DFT results

[PET-OMAD-S (machine-learned potential)] monoclinic TaNbN in P21/m, No. 11: arithmetic mean of the Voigt and Reuss shear moduli = 90.14 GPa, VRH Young's modulus = 240.9 GPa, ν (Hill average) = 0.336, longitudinal sound speed in the polycrystalline material = 5.508 km s⁻¹, vt (polycrystal) = 2.736 km s⁻¹, elastic Debye temperature θD = 386.5 K
[EAM (force field)] orthorhombic TaTi5WCo5 in Imm2, No. 44: arithmetic mean of the Voigt and Reuss shear moduli = 35.67 GPa, VRH Young's modulus = 98.42 GPa, highest zone-center phonon frequency of the computed cell = 284.3 cm^-1, excess enthalpy over a mechanical mixture of Immm Ti6WCo5 and Immm Ta6WCo5 = -1.580 meV/atom, ν (Hill average) = 0.379, longitudinal sound speed in the polycrystalline material = 4.679 km s⁻¹
[SevenNet-0+D3(BJ) (machine-learned potential)] SiBiTe3 in P-31m: arithmetic mean of the Voigt and Reuss shear moduli = 4.52 GPa, VRH Young's modulus = 12.51 GPa, C11 = 49.75 GPa, C12 = 23.74 GPa, C13 = 12.45 GPa, C33 = 12.79 GPa
[SevenNet-0 (machine-learned potential)] Sc3Au2Cu in P4/mmm: arithmetic mean of the Voigt and Reuss shear moduli = 14.85 GPa, VRH Young's modulus = 42.38 GPa, C11 = 110.7 GPa, C12 = 94.86 GPa, C13 = 89.99 GPa, C33 = 104.8 GPa
[DFT-PBEsol] triclinic PdSeI2 in P-1, No. 2: arithmetic mean of the Voigt and Reuss shear moduli = 9.50 GPa, VRH Young's modulus = 24.69 GPa, ν (Hill average) = 0.299, longitudinal sound speed in the polycrystalline material = 2.262 km s⁻¹, vt (polycrystal) = 1.212 km s⁻¹, elastic Debye temperature θD = 132.4 K
[PET-OMAD-S (machine-learned potential)] ScAuAgGa in F-43m: arithmetic mean of the Voigt and Reuss shear moduli = 15.74 GPa, VRH Young's modulus = 45.00 GPa, C11 = 108.7 GPa, C12 = 103.9 GPa, C44 = 41.69 GPa, ν (Hill average) = 0.429
[MACE-MPA-0 (machine-learned potential)] orthorhombic HfV2Ag2 in Cmcm, No. 63: arithmetic mean of the Voigt and Reuss shear moduli = 26.78 GPa, VRH Young's modulus = 73.44 GPa, highest zone-center phonon frequency of the computed cell = 218.4 cm^-1, ν (Hill average) = 0.371, longitudinal sound speed in the polycrystalline material = 3.668 km s⁻¹, vt (polycrystal) = 1.659 km s⁻¹
[PET-OMAD-S (machine-learned potential)] tetragonal Mg2La2Sb2N in I4/mmm, No. 139: arithmetic mean of the Voigt and Reuss shear moduli = 21.05 GPa, VRH Young's modulus = 56.89 GPa, C11 = 97.16 GPa, C12 = 67.42 GPa, C13 = 30.28 GPa, C33 = 123.3 GPa
[PET-OMAD-S (machine-learned potential)] monoclinic MgHgS2 in Cm, No. 8: arithmetic mean of the Voigt and Reuss shear moduli = 20.26 GPa, VRH Young's modulus = 53.96 GPa, ν (Hill average) = 0.332, longitudinal sound speed in the polycrystalline material = 3.804 km s⁻¹, vt (polycrystal) = 1.909 km s⁻¹, elastic Debye temperature θD = 229.0 K
[MACE-MPA-0 (machine-learned potential)] Mn2FePd3Ni3 in R32 (remark: not the ground state): arithmetic mean of the Voigt and Reuss shear moduli = 56.63 GPa, VRH Young's modulus = 150.1 GPa, highest zone-center phonon frequency of the computed cell = 251.0 cm^-1, excess enthalpy over a mechanical mixture of P-6m2 FePdNi and P-6m2 MnPdNi = 5.515 meV/atom, ν (Hill average) = 0.325, longitudinal sound speed in the polycrystalline material = 4.918 km s⁻¹
[PET-OMAD-S (machine-learned potential)] orthorhombic Ag3RhPt5 in Fmm2, No. 42: arithmetic mean of the Voigt and Reuss shear moduli = 61.99 GPa, VRH Young's modulus = 168.8 GPa, highest zone-center phonon frequency of the computed cell = 194.0 cm^-1, excess enthalpy over a mechanical mixture of I4/mmm Rh4Pt5 and I4/mmm Ag4Pt5 = 48.89 meV/atom, ν (Hill average) = 0.361, longitudinal sound speed in the polycrystalline material = 4.106 km s⁻¹
[PET-OMat-S (machine-learned potential)] rhombohedral W3Te4 in R-3, No. 148: arithmetic mean of the Voigt and Reuss shear moduli = 17.50 GPa, VRH Young's modulus = 46.22 GPa, C11 = 64.46 GPa, C12 = 26.09 GPa, C13 = 35.88 GPa, C33 = 61.83 GPa